Computed values

Within HSE06, LiMg3Ge8 (lithium magnesium germanide) in R-3m is found to have a calculated band gap Eg of 0.0 eV. Within HLE16, ScAsO3 in R3m (in the YAsO3 lattice) is found to have a calculated lowest direct band-gap energy E_dir of 3.180 eV.